Rb6Mn3Br14 [P3] by HSE06 -> calculated min. direct gap 0.66 eV
Cs5I4Cl [Immm] by HSE06 -> calculated min. direct gap 4.97 eV, bandgap calculated with spin–orbit coupling (SOC) 4.65 eV, calculated minimum direct band gap with spin-orbit coupling 4.65 eV
C6H10NNaO9S [P-1] by HSE06 -> calculated min. direct gap 3.35 eV, bandgap calculated with spin–orbit coupling (SOC) 3.35 eV
BaAcAgS3 [Cmcm] by r²SCAN+rVV10 -> calculated min. direct gap 2.57 eV, bandgap calculated with spin–orbit coupling (SOC) 2.29 eV
RaGeTeO6 [P-6c2] by r2SCAN -> calculated min. direct gap 3.94 eV, bandgap calculated with spin–orbit coupling (SOC) 3.58 eV
HgAuF5 [P-1] by HSE06 -> calculated min. direct gap 3.79 eV, bandgap calculated with spin–orbit coupling (SOC) 3.07 eV, calculated minimum direct band gap with spin-orbit coupling 3.59 eV
Ti2Ni2GaSb [I-42d] by HSE06 -> calculated min. direct gap 0.71 eV, bandgap calculated with spin–orbit coupling (SOC) 0.71 eV, calculated minimum direct band gap with spin-orbit coupling 0.71 eV
MnSn2F11 [C2] by HSE06 -> calculated min. direct gap 2.91 eV, bandgap calculated with spin–orbit coupling (SOC) 2.91 eV
CuAsF6 [C2/m] by HSE06 -> calculated min. direct gap 1.32 eV, bandgap calculated with spin–orbit coupling (SOC) 1.29 eV, calculated minimum direct band gap with spin-orbit coupling 1.29 eV
BaNiNpO6 [C2] by HSE06 -> calculated min. direct gap 2.51 eV, bandgap calculated with spin–orbit coupling (SOC) 2.23 eV
RbKNbCl6 [P-31c] by HSE06 -> calculated min. direct gap 1.65 eV
Mg3ZnTe4 [P-43m] by GW (G₀W₀@r²SCAN) -> calculated min. direct gap 3.49 eV, quasiparticle residue at the top of the valence band 0.78, quasi-particle pole strength at the conduction band bottom 0.81, bandgap calculated with spin–orbit coupling (SOC) 3.23 eV, calculated minimum direct band gap with spin-orbit coupling 3.23 eV